Crystal & System & Theory & Remark & Largest C-O bond length inside the adsorbate [Å] \\
\hline
Rh(C2H4)2(acac) on Rh(111) with 10.2 H atoms nm⁻² preadsorbed & 1.57 nm² cell, acac: acetylacetonate & rev-vdW-DF2 & - & 1.39 \\
Co(CO)4 adsorbed on Si-terminated CoSi2(111) precovered with 8.1 H per nm² & 1.12 nm² cell & rev-vdW-DF2 & the layer has a lower arrangement that the search missed & 1.27 \\